Calculated properties

alpha-quartz silica, hydrogen in an interstitial position, minimum-energy configuration at every charge state by DFT-HSE06 (remark: not checked against measurements) => (+/−) level relative to the valence band maximum 5.06 eV
tetragonal ordered Ge0.25Si0.75 [P-4m2], bismuth incorporated on the silicon sublattice, ordered alloy, host site 2g (neighbors: 2 × Si, 2 × Ge, ⟨d⟩ = 2.38 Å) by DD-RSH-CAM (remark: spin-orbit coupling matters here, and is left out; a less sure level; may be too deep; this method missed its lab check) => (+/0) level relative to the valence band maximum 0.73 eV, (+/0) level's depth below the conduction band minimum 0.17 eV
cubic C (carbon) [Fd-3m], substitutional mercury atom, minimum-energy configuration at every charge state by DFT-r2SCAN (remark: the spin is unsure) => (+/0) level relative to the valence band maximum 1.31 eV, dε(+1/0)/dP, referenced to the VBM 2 meV/GPa, d[E_C − ε(+1/0)]/dP 3 meV/GPa
zinc-blende boron arsenide, oxygen incorporated on the arsenic sublattice by DFT-HSE06 (remark: this method missed its lab check) => (+/0) level relative to the valence band maximum 0.45 eV, (+/0) level's depth below the conduction band minimum 1.38 eV, (0/−) level relative to the valence band maximum 1.14 eV, (0/−) level's depth below the conduction band minimum 0.69 eV
zinc-blende indium phosphide, selenium incorporated on the phosphorus sublattice by r2SCAN+rVV10 with HSE06 band edges + a hydrogenic model with r2SCAN's band mass (remark: this method missed its lab check) => (+/0) level relative to the valence band maximum 1.41 eV, (+/0) level's depth below the conduction band minimum 0.01 eV; vs measured: InP (F-43m): defect level below the conduction band = 7 meV (for Se, donor)
a-In-Ga-Zn-O (In:Ga:Zn = 1:1:2) containing an O_i defect, site relaxing to a peroxide at q = 0, d(O–Zn) = 1.96 Å and d(O–In) = 2.16 Å on the first O, d(O–Zn) = 2.00, 2.25 Å on the second by DFT-HSE06 (remark: a learned potential made the glass; not checked against measurements, and a related check on crystals missed; one site in one model) => (0/2−) level relative to the valence band maximum 1.73 eV
N on Zr's site in free-standing monolayer ZrNCl (β) by rev-vdW-DF2 (remark: such values missed their lab check) => (−/2−) level relative to the valence band maximum 2.35 eV, (−/2−) level's depth below the conduction band minimum -0.43 eV, CTL (-1/-2) w.r.t. vacuum -4.53 eV, (+/−) level relative to the valence band maximum 0.94 eV, (+/−) level's depth below the conduction band minimum 0.97 eV, CTL (+1/-1) w.r.t. vacuum -5.94 eV
2H-MoS2 [P63/mmc], Si on S's site by r2SCAN+rVV10 with HSE06 band edges (remark: not converged with the cell's size; a charge may not be stable) => (0/−) level relative to the valence band maximum 0.28 eV, (0/−) level's depth below the conduction band minimum 1.20 eV
4H-silicon carbide [P63mc], hydrogen in an interstitial position neighboring phosphorus incorporated on the carbon sublattice, minimum-energy configuration at every charge state by DFT-HSE06 (remark: the pair may not be bound; not checked against measurements) => (2+/0) level relative to the valence band maximum 1.12 eV, dε(+2/0)/dP, referenced to the VBM -1 meV/GPa, d[E_C − ε(+2/0)]/dP 3 meV/GPa
monoclinic HfO2 [P21/c], Pd on Hf's site, net spin 1 μB at charge -1 and 0 μB at charge -2, in a metastable form at charge -2 by DD-r2SCAN (remark: a lower electronic state was found) => (−/2−) level relative to the valence band maximum 3.82 eV, (−/2−) level's depth below the conduction band minimum 2.76 eV
fluorite cerium dioxide, gallium incorporated on the cerium sublattice by G0W0 from r2SCAN + r2SCAN relaxation energies (remark: r2SCAN misplaces the host's 4f levels; the host's gap may be too narrow; the carriers probably lie mostly on the host's atoms; not converged with the cell's size; not checked against measurements) => (2+/+) level relative to the valence band maximum 0.76 eV
orthorhombic ZrO2 (zirconium dioxide) [Pca21], antimony incorporated on the zirconium sublattice by r2SCAN with HSE06 band edges (remark: the host's gap may be too narrow; this method missed its lab check) => (+/−) level relative to the valence band maximum 3.21 eV, (+/−) level's depth below the conduction band minimum 2.29 eV
Hf-site vacancy in a freestanding monolayer of the 1T polytype of HfSe2 by rev-vdW-DF2 (remark: the same atoms are lower as another defect; such values missed their lab check) => (2+/0) level relative to the valence band maximum -0.56 eV, (2+/0) level's depth below the conduction band minimum 1.13 eV, CTL (+2/0) w.r.t. vacuum -6.25 eV
zircon (ZrSiO4), copper in an interstitial position by r2SCAN with HSE06 band edges + a polaron self-interaction correction (remark: a lower state may be missing; less sure for a partly filled d or f shell; the carriers may be the host's own; a charge may not be stable; the host's gap may be too narrow) => (+/0) level relative to the valence band maximum 5.34 eV, (+/0) level's depth below the conduction band minimum 1.11 eV
BN [F-43m], H on N's site by DD-RSH-CAM => (2+/+) level relative to the valence band maximum 3.66 eV, (2+/+) level's depth below the conduction band minimum 2.89 eV, (+/0) level relative to the valence band maximum 3.95 eV, (+/0) level's depth below the conduction band minimum 2.60 eV, (0/2−) level relative to the valence band maximum 4.44 eV, (0/2−) level's depth below the conduction band minimum 2.10 eV
wurtzite gallium nitride [P63mc], vacancy on the nitrogen sublattice neighboring boron incorporated on the gallium sublattice, minimum-energy configuration at every charge state by DFT-HSE06 (remark: its two charges lie on unlike sites or axes; not checked against measurements) => (3+/+) level relative to the valence band maximum 0.77 eV, dε(+3/+1)/dP, referenced to the VBM -39 meV/GPa, d[E_C − ε(+3/+1)]/dP 78 meV/GPa